DFT results

Crystal & Functional & Result \\
\hline
Mo Σ13(320) GB with substitutional S at both the large-volume site and the small-volume site & r²SCAN (relaxing) & segregation energy per defect -2.18 eV; excess volume 1.05 Å; specific resistance 1.208 fΩ m² \\
C-decorated Ru (101̄1) grain boundary (interstitial site 3 + tight substitutional site) & PET-MAD (a learned potential) & segregation energy per defect -0.535 eV; boundary energy -0.901 J/m²; excess volume 1.01 Å \\